DFT results

| crystal | space group | functional | result |
|---|---|---|---|
| Ni₂PtRh | P4/mmm | r²SCAN | N(E_F) with SOC 1.12 per eV per atom; cohesive energy E_c including the spin-orbit interaction 4.92 eV atom⁻¹ |
| LaRh₆Sn₄ | P-6m2 | r²SCAN | N(E_F) with SOC 0.38 per eV per atom |
| AuPd₃Si₄Sr₂ | P-4m2 | r²SCAN | N(E_F) with SOC 0.50 per eV per atom |
| CaO₆Pb₂Pt | Cmmm | r²SCAN | N(E_F) with SOC 0.12 per eV per atom |
| Sc3HfCu4 | R-3m | r²SCAN | N(E_F) with SOC 0.69 per eV per atom; cohesive energy E_c including the spin-orbit interaction 4.43 eV atom⁻¹ |
| CuAl2-type NiTa₂ | - | r²SCAN | N(E_F) with SOC 0.88 per eV per atom; cohesive energy E_c including the spin-orbit interaction 6.79 eV atom⁻¹ |
| Y2PtAgGa4 | Amm2 | r²SCAN | N(E_F) with SOC 0.26 per eV per atom |
| CaCuGe₂Ir | I-4m2 | r²SCAN | N(E_F) with SOC 0.41 per eV per atom |